DFT results

## Mg2Sc6C (Fm-3m), on the lattice of Mg2Sc6O
HSE results
density of states within about 0.2 eV of the Fermi energy: 0.519 states/eV per atom

## Ti2CuAl3 (Cmmm), with the lattice vectors of Ti2PtAl3
HISS results
density of states within about 0.2 eV of the Fermi energy: 0.260 states/eV per atom

## NbRuCu2 (P4/mmm), with the lattice vectors of NbRuIr2
HSE results
density of states within about 0.2 eV of the Fermi energy: 0.474 states/eV per atom
mean Fermi velocity ⟨v_F⟩: 4.794 10⁵ m/s

## Nb4N5 (I4/m), under biaxial strain of +1.6% in the (001) plane, other dimensions fixed
LAK results
density of states within about 0.2 eV of the Fermi energy: 0.234 states/eV per atom

## Ti2Ta2C3 (C2/m), with the lattice vectors of Cr2Ta2C3
HSE results
density of states within about 0.2 eV of the Fermi energy: 0.159 states/eV per atom

## AuSnSb (P3m1), under 3 GPa
DFT-LDA results
density of states within about 0.2 eV of the Fermi energy: 0.409 states/eV per atom
mean Fermi velocity ⟨v_F⟩: 11.76 10⁵ m/s

## BaHgAsH (P4/nmm), (001) biaxial strain, ε = -0.5%
r²SCAN results
density of states within about 0.2 eV of the Fermi energy: 0.088 states/eV per atom
strain energy: 0.255 meV/atom
mean in-plane normal stress in the tension-positive convention: -0.340 GPa

## ZrCu2Sn (Fm-3m)
HSE12 results
density of states within about 0.2 eV of the Fermi energy: 0.319 states/eV per atom
mean Fermi velocity ⟨v_F⟩: 6.099 10⁵ m/s
G_Hill: 37.78 GPa
Young's modulus (Voigt–Reuss–Hill average): 103.0 GPa
C11: 159.2 GPa
C12: 108.8 GPa

## YMo2Si2C (P4/mmm)
rSCAN results
density of states within about 0.2 eV of the Fermi energy: 0.475 states/eV per atom

## Hf3Mo2Pd (P4/mmm)
GGA-PBEsol results
density of states within about 0.2 eV of the Fermi energy: 0.922 states/eV per atom
G_Hill: 59.92 GPa
Young's modulus (Voigt–Reuss–Hill average): 161.0 GPa
C11: 253.9 GPa
C12: 140.8 GPa
C13: 122.2 GPa

## La3CaAu (Pm-3m)
vdW-DF-cx results
density of states within about 0.2 eV of the Fermi energy: 2.420 states/eV per atom

## CoPdO2 (R-3m), with the lattice vectors of RhPdO2
vdW-DF3-opt1 results
density of states within about 0.2 eV of the Fermi energy: 0.395 states/eV per atom
mean Fermi velocity ⟨v_F⟩: 2.598 10⁵ m/s

## Hf3SSe3Te2 (P3m1)
BEEF-vdW results
density of states within about 0.2 eV of the Fermi energy: 0.229 states/eV per atom

## MoNiSn (P63/mmc), with the lattice vectors of NbNiSn
GGA-PBEsol results
density of states within about 0.2 eV of the Fermi energy: 1.321 states/eV per atom
largest on-site spin moment: 0.000 μ_B
intraband plasma frequency ω_p (isotropic average): 3.432 eV
bare in-plane plasma frequency ω_p,ab: 3.355 eV
c-axis Drude plasma frequency: 3.579 eV
direction-averaged ρλ: 10.46 10⁻¹⁶ Ω m²

## Sc2SbSe (P4/mmm), with the lattice vectors of Sc2AsSe
DFT-LDA results
density of states within about 0.2 eV of the Fermi energy: 0.376 states/eV per atom
mean Fermi velocity ⟨v_F⟩: 6.307 10⁵ m/s

## W3RuN4 (P3m1)
HSE results
density of states within about 0.2 eV of the Fermi energy: 0.485 states/eV per atom

## GaGe2Bi (I-42d), with the lattice vectors of GaGe2Sb
r²SCAN results
density of states within about 0.2 eV of the Fermi energy: 0.053 states/eV per atom

## ordered In0.8Ga0.2Sb (R3m)
GGA-PBEsol results
density of states within about 0.2 eV of the Fermi energy: 0.045 states/eV per atom
G_Hill: 21.63 GPa
Young's modulus (Voigt–Reuss–Hill average): 55.78 GPa
C11: 76.09 GPa
C12: 29.77 GPa
C13: 25.42 GPa

## 2H-NbS2, (0001) biaxial strain, ε = +2.4%
r2SCAN+rVV10 results
density of states within about 0.2 eV of the Fermi energy: 1.003 states/eV per atom
strain energy: 16.91 meV/atom
mean in-plane normal stress in the tension-positive convention: 5.462 GPa

## LaPd2Sn2 (C2/m)
r²SCAN results
density of states within about 0.2 eV of the Fermi energy: 0.512 states/eV per atom
intraband plasma frequency ω_p (isotropic average): 5.164 eV
direction-averaged ρλ: 12.99 10⁻¹⁶ Ω m²

## CaPdLiZn (R3m)
vdW-DF results
density of states within about 0.2 eV of the Fermi energy: 0.468 states/eV per atom
mean Fermi velocity ⟨v_F⟩: 6.394 10⁵ m/s

## CaNiSn3 (I4mm)
r2SCAN+SOC results
density of states within about 0.2 eV of the Fermi energy: 0.301 states/eV per atom

## NbIr3 (Pm-3m)
mBEEF results
density of states within about 0.2 eV of the Fermi energy: 0.349 states/eV per atom
mean Fermi velocity ⟨v_F⟩: 6.459 10⁵ m/s

## TiRu2RhAl2 (Cmmm)
r2SCAN+rVV10 results
density of states within about 0.2 eV of the Fermi energy: 0.351 states/eV per atom

## RuWO5 (Amm2)
HSE results
density of states within about 0.2 eV of the Fermi energy: 0.167 states/eV per atom

## NbSn2 (I4/mmm)
HISS results
density of states within about 0.2 eV of the Fermi energy: 0.310 states/eV per atom
mean Fermi velocity ⟨v_F⟩: 7.217 10⁵ m/s

## Pd2GaAl2 (P-3m1)
optB88-vdW results
density of states within about 0.2 eV of the Fermi energy: 0.251 states/eV per atom

## AgInSe2 (R-3m), (11-20) biaxial strain, ε = -0.75%
GGA-PBEsol results
density of states within about 0.2 eV of the Fermi energy: 0.368 states/eV per atom
mean Fermi velocity ⟨v_F⟩: 4.738 10⁵ m/s
strain energy: 0.767 meV/atom
mean in-plane normal stress in the tension-positive convention: -0.811 GPa

## NiP (Cmcm), on the lattice of MoP
AM05 results
density of states within about 0.2 eV of the Fermi energy: 0.550 states/eV per atom
mean Fermi velocity ⟨v_F⟩: 4.802 10⁵ m/s

## TaSnS3Se (P3m1)
DFT-LDA results
density of states within about 0.2 eV of the Fermi energy: 0.499 states/eV per atom

## gamma′-Ni4N, (001) biaxial strain, ε = +2.4%
DFT-LDA results
density of states within about 0.2 eV of the Fermi energy: 1.696 states/eV per atom
near-E_F spin polarization: -50.61 %
largest on-site spin moment: 0.634 μ_B

## AuCu2SbS4 (I-42m), uniaxially strained by -1% along [001]
PBEsol+D3 results
density of states within about 0.2 eV of the Fermi energy: 0.148 states/eV per atom